First-principles data

crystal & space group & theory & result \\
\hline
monoclinic O8PbPuV2 & C2/m, monoclinic & r2SCAN+U & mean atoms-in-molecules (AIM) basin volume for Pb 22.2 Å³; mean atoms-in-molecules (AIM) basin volume for Pu 16.5 Å³; mean atoms-in-molecules (AIM) basin volume for V 7.7 Å³; mean atoms-in-molecules (AIM) basin volume for O 17.3 Å³ \\
monoclinic O4SnW & P2_1/c, monoclinic & r²SCAN & mean atoms-in-molecules (AIM) basin volume for Sn 20.9 Å³; mean atoms-in-molecules (AIM) basin volume for W 9.1 Å³; mean atoms-in-molecules (AIM) basin volume for O 14.4 Å³ \\
rhombohedral FeIrMg2O6 & R3, rhombohedral & r2SCAN+U & mean atoms-in-molecules (AIM) basin volume for Mg 4.6 Å³; mean atoms-in-molecules (AIM) basin volume for Fe 7.8 Å³; mean atoms-in-molecules (AIM) basin volume for Ir 11.4 Å³; mean atoms-in-molecules (AIM) basin volume for O 12.5 Å³ \\
monoclinic Cl4Cs2F2Hf & C2/m, monoclinic & r2SCAN+rVV10 & mean atoms-in-molecules (AIM) basin volume for Cs 36.7 Å³; mean atoms-in-molecules (AIM) basin volume for Hf 10.8 Å³; mean atoms-in-molecules (AIM) basin volume for Cl 32.9 Å³; mean atoms-in-molecules (AIM) basin volume for F 18.2 Å³ \\
hexagonal Al3Ge2Hf3Ir & P-62m, hexagonal & r²SCAN & mean atoms-in-molecules (AIM) basin volume for Hf 15.0 Å³; mean atoms-in-molecules (AIM) basin volume for Ir 33.3 Å³; mean atoms-in-molecules (AIM) basin volume for Al 7.6 Å³; mean atoms-in-molecules (AIM) basin volume for Ge 26.1 Å³ \\
tetragonal HfO2 & P4_2/nmc, tetragonal & r²SCAN & mean atoms-in-molecules (AIM) basin volume for Hf 9.7 Å³; mean atoms-in-molecules (AIM) basin volume for O 11.8 Å³ \\
monoclinic CdCl8Cu3 & C2/m, monoclinic & r2SCAN+U+rVV10 & mean atoms-in-molecules (AIM) basin volume for Cu 11.0 Å³; mean atoms-in-molecules (AIM) basin volume for Cd 15.4 Å³; mean atoms-in-molecules (AIM) basin volume for Cl 26.8 Å³ \\
monoclinic C16H13ClN2O3 & Cc, monoclinic & r2SCAN+rVV10 & mean atoms-in-molecules (AIM) basin volume for C 10.1 Å³; mean atoms-in-molecules (AIM) basin volume for H 5.6 Å³; mean atoms-in-molecules (AIM) basin volume for O 16.3 Å³; mean atoms-in-molecules (AIM) basin volume for N 12.3 Å³; mean atoms-in-molecules (AIM) basin volume for Cl 30.0 Å³ \\
Pb2OBrF & Cmme & r²SCAN & mean atoms-in-molecules (AIM) basin volume for Pb 23.3 Å³; mean atoms-in-molecules (AIM) basin volume for O 14.0 Å³; mean atoms-in-molecules (AIM) basin volume for Br 35.5 Å³; mean atoms-in-molecules (AIM) basin volume for F 14.3 Å³ \\
Sc2CuZn & P4/mmm & r²SCAN & mean atoms-in-molecules (AIM) basin volume for Sc 11.9 Å³; mean atoms-in-molecules (AIM) basin volume for Cu 23.5 Å³; mean atoms-in-molecules (AIM) basin volume for Zn 23.6 Å³ \\
AgBiCl4 & C2/c & r2SCAN+rVV10 & mean atoms-in-molecules (AIM) basin volume for Ag 19.4 Å³; mean atoms-in-molecules (AIM) basin volume for Bi 20.3 Å³; mean atoms-in-molecules (AIM) basin volume for Cl 31.6 Å³ \\
monoclinic AcPu2Se6Tl3 & C2/m, monoclinic & r2SCAN+rVV10 & mean atoms-in-molecules (AIM) basin volume for Tl 32.0 Å³; mean atoms-in-molecules (AIM) basin volume for Ac 25.6 Å³; mean atoms-in-molecules (AIM) basin volume for Pu 22.0 Å³; mean atoms-in-molecules (AIM) basin volume for Se 34.8 Å³ \\